Simulation summary

With r2SCAN+rVV10, we obtain for InBi4Se7 [P-3m1, No. 164] a density of 7.34 g/cm³, an energy above competing phases of 39 meV/atom, a cohesive energy of 3.08 eV/atom and a states at Fermi level of 0.63 per eV per atom.
Calculations on Co3Ba2O8 [R-3m, No. 166] with r²SCAN yield a density of 5.61 g/cm³, an energy above competing phases of 194 meV/atom and a cohesive energy of 4.81 eV/atom.
With r²SCAN, we obtain for V2RuN [P63/mmc] a density of 8.10 g/cm³, an energy above competing phases of 48 meV/atom, a cohesive energy of 5.91 eV/atom and a states at Fermi level of 0.57 per eV per atom.
With r²SCAN, we obtain for Ba5Ga6O14 [Cmc21] a density of 5.45 g/cm³, an energy above competing phases of 42 meV/atom and a cohesive energy of 5.18 eV/atom.